{"compound": "GdGaO3", "space_group": "Pnma", "system": "(110) surface, ending in O over half a plane of O and Gd, from the bulk band edges", "method": "r2SCAN", "electron affinity χ [eV]": 2.42}
{"compound": "4H-SiC", "space_group": "P6_3mc", "system": "Si–Mg defect pair (Si_C–Mg_Si)", "method": "r2SCAN", "metastable ε(3+/2+) − E_v [eV]": 0.84, "metastable ε(2+/+) − E_v [eV]": 0.65, "metastable ε(+/0) − E_v [eV]": 0.36}
{"compound": "(100) SnSr6O8 surface", "space_group": "Fm-3m", "system": "outermost layer Sr2SnO4, subsurface O, from the bulk band edges", "method": "r2SCAN", "IP [eV]": 4.53}
{"compound": "ZrCa2O4", "space_group": "Pbam", "system": "O self-interstitial", "method": "r²SCAN with HSE06 band edges", "remark": "further charges may be stable", "number of unpaired electrons (q = +1)": 1, "number of unpaired electrons (q = 0)": 0.00, "number of unpaired electrons (q = -1)": 1, "number of unpaired electrons (q = -2)": 0.00}